First-principles data

A (101̄2) slab of hexagonal niobium monoselenide in P6₃/mmc was studied in r2SCAN+rVV10, where its vacuum work function equals 3.80 eV.